Computed values

Compound & Space group & Case & Functional & Remark & Result \\
\hline
bare iridium (111) substrate & - & band of the antisymmetric deformation of CH3 bonded to Ir (mixed with the umbrella of CH3 bonded to N; antisymmetric deformation of CH3 bonded to Si; 2 modes per cell) at the reacting site after the step SiMe3* → SiMe2* + Me* (earlier: SiMe3(NMe2) dissociates at its bond to NMe2), cell covering 1.0 square nanometres & r²SCAN+rVV10 & such values missed their lab check in r2SCAN+rVV10; the product may have lower forms & intensity-weighted band centre (harmonic) 1431 cm⁻¹; harmonic wavenumber after deuteration (H → D) 1041 cm⁻¹ \\
hydroxylated (101) face of α-cristobalite SiO$_{2}$ with 4.9 OH nm⁻² present as single silanols & - & band of the O-H stretch of OH bonded to Hf and Si (one mode per cell) at the reacting site after the step O-H* + Hf(OiPr)4 → O-Hf(OiPr)3* + iPrOH, cell covering 1.6 square nanometres & rev-vdW-DF2 & such values missed their lab check in r2SCAN+rVV10; the product may have lower forms & harmonic frequency 3584 cm⁻¹ \\
hydroxylated monoclinic HfO2(-111), with 2.3 terminal OH and 2.3 bridging OH per nm² & - & band of the antisymmetric Ru-C stretch of CH bonded to two C and Ru (one mode per cell) at the reacting site after the step O-H* + RuCp2 → O-Ru(C5H5)* + CpH, 1.3 nm² cell & r²SCAN+rVV10 & such values missed their lab check in r2SCAN+rVV10; the product may have lower forms; less sure, as it couples to atoms that were held & harmonic frequency 405 cm⁻¹; harmonic wavenumber after deuteration (H → D) 390 cm⁻¹ \\
wurtzite GaN & - & (Mg$_\text{Ga}$ + F$_\text{i}$) complex, charge 0, Cs symmetry, local vibrational mode: the 2nd highest of 6, mostly of atoms other than the defect's F and Mg & RPBE at r²SCAN's lattice & may lie within the host's longitudinal optical band & harmonic vibrational frequency 750 cm⁻¹ \\
hydroxylated α-Al2O3(0001), with 15.3 bridging OH per nm² & - & gain peak (mostly the umbrella of CH3 bonded to Si) in the infrared difference spectrum (after less before, reacting groups only, field normal to the surface, 20 cm-1 line width) of the step O-H* + O-SiMe2(NMe2)* → (O)2SiMe2* + HNMe2 (earlier: SiMe2(NMe2)2 binds at O-H and loses NMe2 as HNMe2), 1.4 nm² cell & r²SCAN+rVV10 & such values missed their lab check in r2SCAN+rVV10; the product may have lower forms & harmonic frequency 1267 cm⁻¹ \\
bare Rh(111) & - & band of the antisymmetric N-C stretch of CH3 bonded to N (mixed with the rock of CH3 bonded to N; the lower in wavenumber of 2 such; one mode per cell) at the reacting site after the step SiMe3(NMe2) → SiMe3* + NMe2*, 1.0 nm² cell & r²SCAN+rVV10 & such values missed their lab check in r2SCAN+rVV10; the product may have lower forms & harmonic frequency 1020 cm⁻¹; harmonic wavenumber after deuteration (H → D) 798 cm⁻¹ \\
4H-SiC & P63mc & B on C's site next to Cl on C's site, 4H polytype, charge -2, C1 symmetry, local vibrational mode: the only one, mainly a stretch of Si-B & RPBE at r²SCAN's lattice & may lie within the host's longitudinal optical band & harmonic vibrational frequency 961 cm⁻¹ \\
NH$_{2}$/H-terminated AlN(10$\bar{1}$0) (one NH$_{2}$ on each surface Al, one H on each surface N) & - & band of the Al-N stretch of NH2 bonded to Al and Hf (one mode per cell) at the reacting site after the step N-H* + Hf(NMe2)4 → N-Hf(NMe2)3* + HNMe2, cell covering 0.9 square nanometres & rev-vdW-DF2 & the product may have lower forms & harmonic frequency 666 cm⁻¹ \\
a-InGaZnO$_{4}$ (6.9 OH/nm²) & - & band of the skeletal bend at Al bonded to C and three O (the lower in wavenumber of 2 such; 2 modes per cell) at the reacting site before the step O-AlMe(OiPr)* + H2O → O-Al(OH)(OiPr)* + CH4 (earlier: AlMe2(OiPr) monomer binds at O-H and loses Me as CH4), cell covering 1.2 square nanometres & r²SCAN+rVV10 & such values missed their lab check in r2SCAN+rVV10; one small patch, and a learned potential made the glass & intensity-weighted band centre (harmonic) 440 cm⁻¹; harmonic wavenumber after deuteration (H → D) 408 cm⁻¹ \\
2H-WSe2 & P63/mmc & N on Se's site next to P on Se's site, 2H polytype, at the measured lattice, charge 0, C1 symmetry, local vibrational mode: the highest of 7 & HSE & - & harmonic vibrational frequency 619 cm⁻¹ \\
monoclinic Ga$_{2}$O$_{3}$ & - & (S$_\text{O}$ + O$_\text{i}$) complex, charge 0, at a 3-fold site of O, Cs symmetry, local vibrational mode: the only one, shared by the defect's O and S & HSE06 at r²SCAN's lattice & its lab check passed, but had no case like this & harmonic vibrational frequency 1067 cm⁻¹ \\
alpha-quartz GeO$_{2}$ & #152 & (Vac$_\text{O}$ + H$_\text{i}$) complex, charge +1, C1 symmetry, local vibrational mode: the 3rd highest of 4, a bend or wag of H across its bond to O, in a phonon gap & r²SCAN & its lab check passed, but had no case like this & harmonic vibrational frequency 709 cm⁻¹; harmonic wavenumber ν̃ with a nearby oxygen-16 atom replaced by oxygen-18 702 cm⁻¹ \\
bare copper (111) substrate & - & band of the skeletal bend at CH bonded to two C and Cu (2 modes per cell) at the reacting site after the step RuCp2 → Ru(C5H5)* + C5H5*, cell covering 0.9 square nanometres & r²SCAN+rVV10 & such values missed their lab check in r2SCAN+rVV10; the product may have lower forms & intensity-weighted band centre (harmonic) 593 cm⁻¹ \\
one-third dissociated H$_{2}$S monolayer on zinc-blende ZnS(110) (one molecule per surface Zn, fragments SH and H) & - & band of the S-H stretch of weakly hydrogen-bonded SH2 bonded to Zn (the 4th highest in wavenumber of 4 such; one mode per cell), cell covering 1.2 square nanometres & rev-vdW-DF2 & - & harmonic frequency 2220 cm⁻¹ \\
hexagonal La$_{2}$O$_{3}$ & - & (Al$_\text{La}$ + Y$_\text{La}$) complex, charge 0, C1 but nearly Cs symmetry, local vibrational mode: the 2nd highest of 4, mostly of atoms other than the defect's Al & r²SCAN & its lab check passed, but had no case like this & harmonic vibrational frequency 680 cm⁻¹; harmonic vibrational frequency with ¹⁸O substituted for ¹⁶O at an O site 1.80 Å from the defect Al atom 660 cm⁻¹ \\
Ge(100)-(2×1):H,SH (one of each per dimer, SH at the same end of every dimer in a row) & - & band of the Mo-Cl stretch of Cl bonded to Mo (mixed with the skeletal bend at Mo bonded to Cl, two O and S; one mode per cell) at the reacting site after the step S-H* + MoO2Cl2 → S-MoO2Cl* + HCl, cell covering 1.3 square nanometres & GGA-PBEsol & the product may have lower forms & harmonic frequency 413 cm⁻¹ \\